DFT results

- hexagonal Zr2N2Se [P63/mmc, No. 194], under 12 GPa pressure: GGA-PBEsol calculated minimum vertical band gap 1.502 eV
- Mg3Cu3S4Te2 [P3m1]: PET-OMat-S (machine-learned potential) cell volume per atom 22.9 Å³/atom
- rhombohedral Rb4PI [R-3m, No. 166]: PET-OMat-S (machine-learned potential) elastic tensor component C44 5.10 GPa, Poisson's ratio from the Hill-averaged bulk and shear moduli 0.276, longitudinal sound velocity v_l (polycrystalline) 2.334 km s⁻¹, aggregate shear-wave velocity V_S 1.298 km s⁻¹, Debye temperature (elastic) 115.1 K
- Ba2Al3Ag [R-3m]: GGA-PBEsol (remark: without LO-TO splitting) highest-frequency Γ mode without LO–TO splitting 232 cm⁻¹
- tetragonal Y2TiInN [P4/mmm, No. 123]: SevenNet-0 (machine-learned potential) softest optical mode frequency at q = 0 (negative if unstable) 66.12 cm⁻¹
- rhombohedral GeSi6C [R3m, No. 160], +0.8% strain applied along the [1-100] axis: GGA-PBEsol cell volume per atom 18.1 Å³/atom
- cubic Sr2LuFeO6 [Fm-3m, No. 225]: HSE (remark: not the ground state) cell volume per atom 12.6 Å³/atom
- tetragonal BeSeO4 (beryllium selenate) [I-4, No. 82]: HSE theoretical density 3.160 g cm⁻³, average nearest-neighbor distance 1.626 Å, unit-cell parameter a 4.731 Å, lattice parameter c 7.138 Å, mean bond length between the Be site and its 4 nearest neighbours 1.625 Å
- fcc silver, -2% strain applied along the [110] axis: TASK DOS within ~0.2 eV of E_F 0.240 states/eV per atom, average electron speed at the Fermi level 15.77 10⁵ m/s, Drude plasma energy ħω_p averaged over directions 9.689 eV, direction-averaged resistivity scaling figure of merit (ρ_0λ) 8.492 10⁻¹⁶ Ω m²; vs measured: unstrained Ag (Fm-3m): plasma energy = 9.2 eV (Drude fit with constant interband permittivity)
- Ti2TaNbCu8 [C2/m]: r²SCAN minimum first-shell distance around Ta 2.542 Å, d_max from Ta to its first coordination shell 2.759 Å
- CsNaSe [P4/nmm]: r²SCAN (remark: without LO-TO splitting) highest-frequency Γ mode without LO–TO splitting 191 cm⁻¹
- orthorhombic TaW2MoP4 [Amm2, No. 38]: r²SCAN unit-cell parameter a 3.221 Å, unit-cell parameter b 6.509 Å, lattice parameter c 11.26 Å, theoretical density 10.81 g cm⁻³, average nearest-neighbor distance 2.467 Å
- hexagonal Zr4SnC2Se [P-6m2, No. 187]: r²SCAN resistivity ρ at 300 K 29.3 μΩ cm
- Cu3AsS4 [P-43m]: SOGGA DOS within ~0.2 eV of E_F 0.282 states/eV per atom
- SnZnS2 [P3m1]: PET-MAD-S 1.6 (machine-learned potential) softest optical mode frequency at q = 0 (negative if unstable) 50.97 cm⁻¹
- rhombohedral MgSn4Se5 [R-3m, No. 166], +1% isotropic strain within the (0001) plane: PET-OMat-S (machine-learned potential) (remark: without LO-TO splitting) highest-frequency Γ mode without LO–TO splitting 223 cm⁻¹
- orthorhombic TaNbRu3 [Cmcm, No. 63]: optB88-vdW cell volume per atom 15.9 Å³/atom
- TiSi2 [P6422]: GGA-PBEsol softest optical mode frequency at q = 0 (negative if unstable) 143.2 cm⁻¹
- BaAu2SiTe3Se [P1], +0.8% uniaxial strain along [100]: HSE calculated minimum vertical band gap 1.431 eV, E_strain 0.133 meV atom⁻¹, uniaxial stress (tension positive) 0.170 GPa
- wurtzite-derived Mg2PN3, -1% isotropic strain within the (100) plane: GGA-PBEsol E_strain 1.992 meV atom⁻¹, mean in-plane stress σ_∥ (positive = tensile) -2.801 GPa
- Tl5Cl2Br3 [C2/m]: GGA-PBEsol (remark: doubtful) directionally averaged hole effective mass (harmonic mean) 0.376 m0
- cubic RbBaP [F-43m, No. 216]: HSE average electron effective mass 0.26 m0
- Mg2CdHg4S7 [R3m], +1.5% biaxial strain in the (0001) plane: HSE softest optical mode frequency at q = 0 (negative if unstable) 19.07 cm⁻¹
- orthorhombic Al3BSbAs3 [Amm2, No. 38]: r²SCAN (remark: doubtful) average electron effective mass 0.22 m0